Formula  Symmetry  Theory  Bulk modulus [GPa]
Ba2CaMg9  R-3m  r²SCAN  27
Hf₄ZnInC₂  #187  r²SCAN  136
Ba₅Eu₈Zn₄O₂₁  #87  r²SCAN  121
PrNi₂In  #51  r²SCAN  88
TlBO2  P41  r²SCAN  22
LaMgPd4Al2  R-3m  r²SCAN  107
Rh₃Sn  #194  r²SCAN  223
C₃H₃F₃LiNO₃S  #14  r²SCAN+rVV10  13
Ca₂AgGa₆  #12  r²SCAN  61
Ca₃Pd₂Au  #65  r²SCAN  60
Ca₃AgO₄  #221  r²SCAN  122
Ca₆As₃P  #14  r²SCAN+rVV10  43
BiAlO₃  #54  r²SCAN  99
Y₈S₇  #225  r²SCAN  90
ScNiIn  #189  r²SCAN  106
BaMg₂P₂  #139  r²SCAN  48